- α-quartz silicon(IV) oxide (space group P3$_{2}$21, no. 154), H–P defect pair (H$_{i}$–P$_{Si}$), M$_{tot}$ = 1 μ_B at q = -1, M$_{tot}$ = 0 μ_B at q = -2, metastable state at q = -2: DFT-r2SCAN (remark: one charge is never the lowest (negative U); the pair isn't bound at some charges; this method missed its lab check) ε(−1/−2) − E$_{v}$ 6.55 eV, E$_{c}$ − ε(−1/−2) 0.06 eV
- orthorhombic YF3 (space group Pnma), interstitial P: G0W0@r2SCAN + r2SCAN relaxation energies (remark: a lower state may be missing; the host's gap may be too narrow; not converged with the cell's size; not checked against measurements) ε(+1/0) − E$_{v}$ 6.62 eV, acceptor ionization energy (0/−1) 7.31 eV, ε(−1/−3) − E$_{v}$ 8.70 eV
- θ-aluminum(III) oxide (space group C2/m, no. 12), Hf substitutional on Al (HfAl), 6-fold O-coordinated Al site, mean distance 1.93 Å, total magnetic moment 0 μB for q = +1 and 1 μB for q = 0: DFT-HSE06 ε(+1/0) − E$_{v}$ 5.66 eV, donor ionization energy (+1/0) 0.91 eV
- InAl$_{3}$As$_{4}$ (space group P$\bar{4}$3m, no. 215), Bi substitutional on In (BiIn), chemically ordered alloy: DFT-HSE06 (remark: spin-orbit coupling matters here, and is left out) ε(+2/+1) − E$_{v}$ 0.54 eV, E$_{c}$ − ε(+2/+1) 1.61 eV, ε(+1/0) − E$_{v}$ 1.03 eV, donor ionization energy (+1/0) 1.12 eV
- diarsenic triselenide (As$_{2}$Se$_{3}$) (space group C2/m, no. 12), Cd substitutional on As (CdAs), at the 4i position with 6 Se nearest neighbours at 2.68 Å on average: r2SCAN+rVV10 with HSE06 band edges + a hydrogenic model with r2SCAN's band mass (remark: this method missed its lab check) acceptor ionization energy (0/−1) 0.00 eV, E$_{c}$ − ε(0/−1) 1.06 eV
- Bi$_{3}$SbTe$_{6}$ (space group R$\bar{3}$m, no. 166), interstitial Si (Si$_{i}$), chemically ordered alloy: HSE06 + a hydrogenic model with r2SCAN's band mass (remark: a lower state may be missing; spin-orbit coupling matters here, and is left out; this method missed its lab check) ε(+2/+1) − E$_{v}$ 0.72 eV, E$_{c}$ − ε(+2/+1) 0.00 eV, ε(+1/0) − E$_{v}$ 0.72 eV, donor ionization energy (+1/0) 0.00 eV
- interstitial Ag in a-SiCN:H with 39 at.% H, averaged over cells with only the lowest-energy site of each counted: HSE06 on r2SCAN geometries (remark: not checked against measurements; the glass is a bond-switching model; charge or spin leaves the guest in some cells; an electronic state is unsure; inside a band) ε(+2/+1) − E$_{v}$ -0.15 eV
- single-atom F adsorbate on free-standing puckered GeSe monolayer: dielectric-dependent range-separated hybrid r2SCAN (remark: such values missed their lab check) ε(+1/−1) − E$_{v}$ 1.04 eV, E$_{c}$ − ε(+1/−1) 1.62 eV, charge-state transition energy E(+1/-1) on the absolute vacuum scale -4.48 eV
- β-gallium sesquioxide, vacancy–Hf defect pair (VGa–HfGa), at Ga sites with 4 O neighbors (average 1.84 Å) and 4 O neighbors (average 1.84 Å), spin moment 2 μB in the 0 charge state and 1 μB in the -1 charge state: DD-r2SCAN (remark: it has rearranged away from the named sites; one charge is never the lowest (negative U)) acceptor ionization energy (0/−1) 2.75 eV, E$_{c}$ − ε(0/−1) 2.79 eV
- luzonite-type Ga$_{3}$AlAs$_{4}$, Cd substitutional on Al (CdAl), chemically ordered alloy: DD-RSH-CAM (remark: may be too deep; this method missed its lab check) acceptor ionization energy (0/−1) 0.30 eV, E$_{c}$ − ε(0/−1) 1.59 eV
- rutile tin(IV) oxide, Pd substitutional on Sn (PdSn), lowest formation energy configuration for each q: HSEsol (remark: not checked against measurements) ε(+1/0) − E$_{v}$ 0.20 eV, pressure derivative of the (+1/0) level position above the valence-band maximum 2 meV/GPa, pressure derivative of the (+1/0) level depth below the conduction-band minimum 52 meV/GPa
- Si2CN4 (space group Aea2), Ir on C's site: r2SCAN with HSE06 band edges (remark: spin-orbit coupling matters here, and is left out; less sure for a partly filled d or f shell; a charge may not be stable; the carriers may be the host's own; the host's gap may be too narrow) ε(+2/+1) − E$_{v}$ 0.10 eV, E$_{c}$ − ε(+2/+1) 5.67 eV
- MgZnO$_{2}$ (space group Pmc2$_{1}$, no. 26), interstitial Pd (Pd$_{i}$), chemically ordered alloy: DD-RSH-CAM (remark: a lower state may be missing; less sure for a partly filled d or f shell; the host's gap may be too wide; this method missed its lab check) ε(+4/+3) − E$_{v}$ 0.91 eV, E$_{c}$ − ε(+4/+3) 4.83 eV, ε(+3/+2) − E$_{v}$ 1.16 eV, E$_{c}$ − ε(+3/+2) 4.58 eV, ε(+2/+1) − E$_{v}$ 2.68 eV, E$_{c}$ − ε(+2/+1) 3.05 eV
- YAl$_{3}$N$_{4}$ (space group Cm, no. 8), Rh substitutional on Al (RhAl), ordered-alloy cell, site 2a, N coordination number 4, mean interatomic distance to these N atoms 1.95 Å: G0W0@r2SCAN + r2SCAN relaxation energies (remark: less sure for a partly filled d or f shell; the host's gap may be too narrow; not converged with the cell's size; not checked against measurements) ε(+2/+1) − E$_{v}$ 0.70 eV
- hafnon (hafnium(IV) silicate), Fe substitutional on Hf (FeHf), M$_{tot}$ = 7 μ_B at q = +1, M$_{tot}$ = 6 μ_B at q = 0, metastable state at q = 0: HISS (remark: this method missed its lab check) ε(+1/0) − E$_{v}$ 0.95 eV, donor ionization energy (+1/0) 7.26 eV
- Aurivillius-phase strontium bismuth tantalum oxide (space group Cmc2$_{1}$, no. 36), interstitial Ag (Ag$_{i}$): r2SCAN with HSE06 band edges (remark: a lower state may be missing; less sure for a partly filled d or f shell; a charge may not be stable; the host's gap is unsure) ε(+3/+2) − E$_{v}$ 1.19 eV, E$_{c}$ − ε(+3/+2) 2.58 eV, ε(+2/+1) − E$_{v}$ 1.22 eV, E$_{c}$ − ε(+2/+1) 2.55 eV
- Ga7AlAs8 (space group F-43m), Ir on Al's site, an ordered alloy: DFT-HSE06 (remark: spin-orbit coupling matters here, and is left out; less sure for a partly filled d or f shell; a charge may not be stable; a lower state may be missing) ε(+2/+1) − E$_{v}$ 0.10 eV, E$_{c}$ − ε(+2/+1) 1.38 eV
- free-standing 1T-SnS$_{2}$ monolayer with N at the S site: rev-vdW-DF2 (remark: such values missed their lab check) ε(+2/0) − E$_{v}$ -0.08 eV, E$_{c}$ − ε(+2/0) 1.57 eV, charge-state transition energy E(+2/0) on the absolute vacuum scale -7.03 eV
- antimonselite (diantimony triselenide), N substitutional on Se (NSe), 4c site, 3-fold coordinated by antimony, average site–Sb distance 2.87 Å: r2SCAN+rVV10 with HSE06 band edges (remark: a charge may not be stable; this method missed its lab check) ε(+4/+1) − E$_{v}$ 0.15 eV, E$_{c}$ − ε(+4/+1) 1.26 eV
- bixbyite scandium sesquioxide, Sc vacancy (VSc), 6-fold O-coordinated Sc site, mean distance 2.12 Å, total magnetic moment 0 μB for q = +1 and 1 μB for q = 0: DD-r2SCAN (remark: the spin is unsure; may be a broken-symmetry spin state) ε(+1/0) − E$_{v}$ 1.49 eV, donor ionization energy (+1/0) 5.22 eV
- beta-trisilicon tetranitride, vacancy–P defect pair (VN–PSi), 3-fold Si-coordinated N site, mean distance 1.74 Å, total magnetic moment 0 μB for q = +2 and 1 μB for q = +1: HISS (remark: one charge is never the lowest (negative U); this method missed its lab check) ε(+2/+1) − E$_{v}$ 2.56 eV, E$_{c}$ − ε(+2/+1) 4.06 eV
- InAl3P4 (space group P-43m), Re on In's site, an ordered alloy: r2SCAN with HSE06 band edges (remark: spin-orbit coupling matters here, and is left out; less sure for a partly filled d or f shell; the host's gap may be too narrow) ε(+2/+1) − E$_{v}$ 0.43 eV, E$_{c}$ − ε(+2/+1) 1.98 eV, ε(+1/0) − E$_{v}$ 0.96 eV, donor ionization energy (+1/0) 1.45 eV, acceptor ionization energy (0/−1) 2.20 eV, E$_{c}$ − ε(0/−1) 0.20 eV
- excess Be atom dissolved in porous OSG (SiCOH) at two methyl groups per three Si, averaged over cells with only the lowest-energy site of each counted: PBEsol on r2SCAN geometries (remark: not checked against measurements; the glass is a bond-switching model) ε(+2/0) − E$_{v}$ 2.22 eV
- GaAl3P4 (space group P-43m), B on P's site, an ordered alloy: DD-RSH-CAM ε(+1/0) − E$_{v}$ 0.13 eV, donor ionization energy (+1/0) 2.33 eV, acceptor ionization energy (0/−1) 0.68 eV, E$_{c}$ − ε(0/−1) 1.78 eV, ε(−1/−2) − E$_{v}$ 1.30 eV, E$_{c}$ − ε(−1/−2) 1.16 eV
- zeta-diniobium pentoxide, interstitial Fe (Fe$_{i}$): r2SCAN with HSE06 band edges (remark: a lower state may be missing; less sure for a partly filled d or f shell; the host's gap is unsure) ε(+3/+2) − E$_{v}$ 2.65 eV, E$_{c}$ − ε(+3/+2) 1.41 eV, ε(+2/+1) − E$_{v}$ 3.41 eV, E$_{c}$ − ε(+2/+1) 0.65 eV, ε(+1/0) − E$_{v}$ 3.72 eV, donor ionization energy (+1/0) 0.34 eV
- zinc blende SiGe, vacancy–Sb defect pair (VSi–SbSi), alloy with ordered site occupancy, spin-only moment 2 μ_B at charge state -1, 1 μ_B at charge state -2: DD-r2SCAN (remark: the same atoms are lower as another defect; the spin is unsure; it has rearranged away from the named sites) ε(−1/−2) − E$_{v}$ 0.43 eV, E$_{c}$ − ε(−1/−2) 0.67 eV
- aluminium nitride (AlN), Mg substitutional on Al (MgAl), M$_{tot}$ = 1 μ_B at q = 0, M$_{tot}$ = 0 μ_B at q = -1: DD-r2SCAN acceptor ionization energy (0/−1) 1.17 eV, E$_{c}$ − ε(0/−1) 5.48 eV; vs experimental value: AlN (P63mc): defect level above the valence band 630 meV, or 0.63 eV (for Mg, acceptor activation energy), defect level above the valence band 510 meV (for Mg, acceptor, approximate value, optical and electrical measurements)
- ceria (ceric oxide) (space group Fm-3m, no. 225), silver incorporated on the cerium sublattice: DD-RSH-CAM (remark: less sure for a partly filled d or f shell; r2SCAN misplaces the host's 4f levels) ε(+2/−1) − E$_{v}$ 1.94 eV, E$_{c}$ − ε(+2/−1) 3.19 eV, ε(−1/−3) − E$_{v}$ 2.13 eV, E$_{c}$ − ε(−1/−3) 3.00 eV
- Al$_{4}$Sb$_{3}$As (space group P$\bar{4}$3m, no. 215), interstitial Co (Co$_{i}$), chemically ordered alloy: DFT-HSE06 (remark: a lower state may be missing; spin-orbit coupling matters here, and is left out; a less sure level; less sure for a partly filled d or f shell; this method missed its lab check) ε(+1/0) − E$_{v}$ 1.36 eV, donor ionization energy (+1/0) 0.06 eV
- MgZn$_{7}$Se$_{8}$ (space group F$\bar{4}$3m, no. 216), interstitial K (K$_{i}$), chemically ordered alloy: DD-RSH-CAM + a hydrogenic model with r2SCAN's band mass (remark: a lower state may be missing; this method missed its lab check) ε(+1/0) − E$_{v}$ 3.18 eV, donor ionization energy (+1/0) 0.02 eV
- Ir_i in amorphous Nb$_{2}$O$_{5}$, averaged over cells with only the lowest-energy site of each counted: r2SCAN+rVV10 on r2SCAN geometries (remark: not checked against measurements; a learned potential made the glass) ε(+3/+1) − E$_{v}$ 2.00 eV
- alpha-beryllium monoxide, F substitutional on O (FO), M$_{tot}$ = 0 μ_B at q = +1, M$_{tot}$ = 1 μ_B at q = 0: HISS (remark: one charge is never the lowest (negative U); this method missed its lab check) ε(+1/0) − E$_{v}$ 9.06 eV, donor ionization energy (+1/0) 1.78 eV